Computed values

## 8H-zinc(II) sulfide
DFT (PBEsol) results
mean electron effective mass: 0.17 m_e
experiment: ZnS (hexagonal (C6v)): electron mass = 0.28 m_e (single crystal)

## N2 Se1 Th2 [I4/mmm], on the lattice of Th2N2Te
DFT (PBEsol) results
mean electron effective mass: 0.31 m_e

## cesium lead tribromide (CsPbBr$_3$) [Amm2], +2.4% uniaxial strain along [010]
DFT (PBE) results
remark: doubtful: the result may have an error that comes from the set-up or the analysis
mean electron effective mass: 0.27 m_e

## Ga3 In1 P4 [R3m]
RPBE results
mean electron effective mass: 0.09 m_e

## BaSrF2Cl2 [Imma], +0.5% uniaxial strain along [010]
r²SCAN+D4 results
mean electron effective mass: 0.57 m_e

## chalcopyrite zinc silicon diarsenide [I$\bar{4}$2d]
PBEsol+D3(BJ) results
mean electron effective mass: 0.34 m_e

## Cd4 Hg1 S5 [P3m1]
DFT (PBEsol) results
mean electron effective mass: 0.08 m_e

## SnGeSi2O8 [P3m1]
SCAN results
mean electron effective mass: 0.60 m_e

## Hf3 O8 Zr1 [I$\bar{4}$2m]
DFT (PBEsol) results
mean electron effective mass: 0.81 m_e

## Al1 La2 Lu1 O6 [R$\bar{3}$]
DFT-LDA results
remark: doubtful
mean electron effective mass: 2.70 m_e

## Ag2 Li2 Se1 Te1 [P4mm]
PBE+D3 results
mean electron effective mass: 0.08 m_e

## AlBP2 [P3m1]
DFT (PBEsol) results
mean electron effective mass: 0.41 m_e

## Fe2 Si3 [P$\bar{4}$c2], -0.75% uniaxial strain along [100]
DFT (PBEsol) results
remark: doubtful: the gap is so narrow that the bands may be inverted
mean electron effective mass: 2.01 m_e

## S6 Se4 W5 [Cm], -2.4% biaxial strain in the (001) plane
r²SCAN+D3(BJ) results
mean electron effective mass: 0.53 m_e

## Li2SrSnS4 [I-42m]
PBE+D3 results
remark: doubtful
mean electron effective mass: 0.72 m_e

## rock-salt rubidium bromide, +1% biaxial strain in the (001) plane
r2SCAN meta-GGA results
mean electron effective mass: 0.37 m_e